Simulation summary

crystal & symmetry & functional & net magnetic moment μ [μB/atom] \\
\hline
MgTaCo2 & Fm-3m & MN12-SX & 0.25 \\